First-principles data

At the r²SCAN level, Ca$_{7}$MgSeSTe$_{6}$ (space group Pm) (remark: doubtful: the cell and its end members may not have kept one structure) shows an energy of mixing from Mg8SeSTe6 and Ca8SeSTe6 in the Pm structure of -2.073 meV/atom.